Within DFT (r2SCAN), cubic double perovskite Sr2AlNbO6 is found to have an energy gain upon hole self-trapping of 0.22 eV and a depth of the hole polaron level of 1.02 eV.

Within DFT (r2SCAN), Mg2AlO2(PO4) [C2/m] is found to have an energy gain upon hole self-trapping of 1.59 eV and a depth of the hole polaron level of 3.48 eV.